Formula	Symmetry	System	Method	Result
Y$_{3}$LuCo$_{4}$	Cm	under 5 GPa	DFT (r2SCAN)	d$_{max}$ from Co to its first coordination shell 2.202 Å; relative volume variation -5.660 %
Co$_{4}$AlIn$_{2}$Ge	Pmmm	biaxially strained by +1.5% in the (001) plane	DFT (r2SCAN)	d$_{max}$ from Co to its first coordination shell 3.095 Å; strain along the (001) plane normal -1.097 %
Co$_{2}$NiAl$_{3}$	C2/m	biaxially strained by -4.5% in the (001) plane	DFT (r2SCAN)	d$_{max}$ from Co to its first coordination shell 3.057 Å; strain along the (001) plane normal 5.055 %